{"formula": "orthorhombic BaCu₂Te₂", "sg": "Pnma, orthorhombic", "case": "(010) facet, 6.6 Å film", "xc": "DFT-HSE06", "mean distance to the nearest neighbour [Å]": 2.725, "distance between the film's outermost nuclei [Å]": 4.872, "shortest distance between two atoms [Å]": 2.544}
{"formula": "monoclinic Mn₂Ta₂O₇", "sg": "C2/m, monoclinic", "case": "(110) facet, 10.5 Å film", "xc": "DFT-r2SCAN", "remark": "not the ground state", "electron affinity [eV]": 3.3}
{"formula": "AlB2-type ZrB₂", "case": "(10-11) facet, 8.6 Å film", "xc": "DFT-PBEsol", "work function [eV]": 4.2, "measured": "ZrB2 (P6/mmm): work function 3.7 eV (probably effective work function, type uncertain, thermionic emission)"}
{"formula": "rhombohedral BaSrNCl", "sg": "R3m, rhombohedral", "case": "(11-20) facet, 3.9 Å film", "xc": "DFT-PBEsol", "calculated band gap [eV]": 1.1}
{"formula": "BaAlSiF", "sg": "P4/nmm", "xc": "SevenNet-l3i5 (machine-learned potential)", "shear modulus (Hill average) [GPa]": 18.57, "Young's modulus (Hill average) [GPa]": 49.49, "elastic constant C11 [GPa]": 79.78, "elastic constant C12 [GPa]": 35.70, "elastic constant C13 [GPa]": 38.70, "elastic constant C33 [GPa]": 61.03}
{"formula": "NaLaTiO4", "sg": "P4/nmm", "case": "(100) surface, 9.4 Å film", "xc": "mBEEF", "calculated smallest direct gap [eV]": 3.051}
{"formula": "tetragonal SrPdZnSn₂", "sg": "P4/nmm, tetragonal", "xc": "MACE-MPA-0 (machine-learned potential)", "remark": "without LO-TO splitting", "highest zone-center phonon [cm⁻¹]": 166}
{"formula": "monoclinic LaRhGe", "sg": "C2/m, monoclinic", "case": "(001) facet, 5.2 Å film", "xc": "PBEsol+DMFT", "calculated band gap [eV]": 0.0}
{"formula": "tetragonal Ba₃Sr₄", "sg": "I4/mmm, tetragonal", "case": "La atom occupying a Sr lattice site (next to 6 Ba and 8 Sr), 1 in 20", "xc": "DFT-r2SCAN", "density of states within about 0.4 eV of the Fermi level [states/eV per atom]": 1.429}
{"formula": "tetragonal In₂Ga₅Sb₇", "sg": "I-4m2, tetragonal", "case": "Al atom occupying a Ga lattice site (site 2 of 3), 1 in 10", "xc": "r2SCAN+D3(BJ)", "remark": "doubtful: it includes the strain energy of another functional's geometry", "substitution energy [eV]": 0.0}
{"formula": "tetragonal Ag₅ZnSb", "sg": "P4/mmm, tetragonal", "xc": "DFT-PBEsol", "bulk modulus [GPa]": 93}
{"formula": "tetragonal Ag₂CuInS₄", "sg": "I-4, tetragonal", "case": "(100) facet, 14.0 Å film", "xc": "DFT-r2SCAN", "calculated band gap [eV]": 0.0}
{"formula": "rhombohedral V₄W", "sg": "R-3m, rhombohedral", "case": "(0001) facet, 13.0 Å film", "xc": "DFT-HSE06", "remark": "doubtful: it includes the strain energy of another functional's geometry", "surface energy [J/m²]": 3.0}
{"formula": "tetragonal Ca₄MgAg", "sg": "P4/mmm, tetragonal", "case": "Li atom occupying an Ag lattice site, 1 in 4", "xc": "mBEEF", "substitution energy [eV]": 0.7}
{"formula": "rhombohedral Sc₄Pt₃Ga", "sg": "R-3m, rhombohedral", "case": "(11-20) facet, 9.3 Å film", "xc": "DFT-HSE06", "calculated band gap [eV]": 0.0}
{"formula": "monoclinic TaNb₃Ni₄Si₄", "sg": "Pm, monoclinic", "xc": "DFT-r2SCAN", "density of states within about 0.4 eV of the Fermi level [states/eV per atom]": 0.575, "shear modulus (Hill average) [GPa]": 105.5, "Young's modulus (Hill average) [GPa]": 273.7, "energy of mixing from NbNiSi and TaNiSi in the Pnma structure [meV/atom]": -0.652, "Poisson's ratio (Hill average)": 0.298, "longitudinal speed of sound in a polycrystal [km/s]": 6.616}
{"formula": "cubic CuInGa₄O₈", "sg": "F-43m, cubic", "case": "neutral vacant O site (next to 3 Ga and 1 In), 28-atom cell, from the pure elements", "xc": "MACE-MPA-0 (machine-learned potential)", "formation energy [eV]": 4.2}
{"formula": "CuP4", "sg": "P21/c", "case": "(010) surface, 9.7 Å film", "xc": "v2-sregTM", "remark": "doubtful", "density of states within about 0.2 eV of the Fermi level [states/eV per atom]": 0.341}
{"formula": "MnNi3S4", "sg": "P-43m", "case": "As substituting for S, 1 in 16", "xc": "DFT-r2SCAN", "lattice constant a [Å]": 5.121, "mean distance from the doped site to its 4 nearest neighbours [Å]": 2.302, "change in volume per atom [%]": 0.792}
{"formula": "mitrofanovite Pt₃Te₄", "case": "Au atom occupying a Pt lattice site (next to 6 Te), 1 in 12", "xc": "DFT-PBEsol", "density of states within about 0.4 eV of the Fermi level [states/eV per atom]": 0.368}
{"formula": "hexagonal AlB₂", "sg": "P6/mmm, hexagonal", "case": "O atom occupying a B lattice site, 1 in 36", "xc": "DFT-PBEsol", "remark": "doubtful", "substitution energy [eV]": -0.2}
{"formula": "In7GaP4As4", "sg": "R3m", "case": "neutral P vacancy (site 1 of 4), 48-atom cell", "xc": "TM", "remark": "doubtful: the moment doesn't fit the electron count, so bands are partly filled on this k-mesh", "net spin moment of the cell [μB]": 0.889, "largest spin moment on one atom [μB]": 0.093}
{"formula": "monoclinic Ca₃Cu₄Si₂", "sg": "C2/m, monoclinic", "xc": "optB86b-vdW", "remark": "doubtful: it includes the strain energy of another functional's geometry", "formation energy [eV per atom]": -0.3}
{"formula": "In₄Se₃S", "case": "2D slab", "xc": "r2SCAN+D3(BJ)", "remark": "doubtful", "ionization energy [eV]": 6.3}
{"formula": "tetragonal Ti₃Mo₂Zn", "sg": "P4/mmm, tetragonal", "case": "(101) facet, 9.0 Å film", "xc": "DFT-r2SCAN", "remark": "doubtful: the average over energy may be far from the value at the Fermi level itself, and can even change the other way", "density of states within about 0.2 eV of the Fermi level [states/eV per atom]": 1.037}
{"formula": "orthorhombic Ca₃LaGe₂", "sg": "Pmc2₁, orthorhombic", "xc": "PET-MAD-S 1.6 (machine-learned potential)", "formation energy [eV per atom]": -0.7}
{"formula": "monoclinic GdNbO₄", "case": "(110) facet, 9.6 Å film", "xc": "HSEsol", "largest spin moment on one atom [μB]": 6.938}
{"formula": "CsRhSe2", "sg": "P-3m1", "case": "(11-20) surface, 5.8 Å film", "xc": "DFT-r2SCAN", "surface energy [J/m²]": 0.5}
{"formula": "Sr2CaGa2Ge2", "sg": "Immm", "case": "(010) surface, 4.6 Å film", "xc": "optB88-vdW", "density of states within about 0.2 eV of the Fermi level [states/eV per atom]": 0.914}
{"formula": "bcc V", "case": "(0001) facet, 10.6 Å film", "xc": "HISS", "work function [eV]": 4.0, "measured": "V (bcc, Im-3m): work function 4.09 eV (thermionic emission)"}
{"formula": "ZrRhAs", "sg": "Pnma", "case": "Cu substituting for Rh, 25% Cu", "xc": "DFT (LDA)", "density of states within about 0.4 eV of the Fermi level [states/eV per atom]": 0.462}
{"formula": "tetragonal La₈RhGe₅", "sg": "I-4, tetragonal", "xc": "TM", "density of states within about 0.4 eV of the Fermi level [states/eV per atom]": 0.637}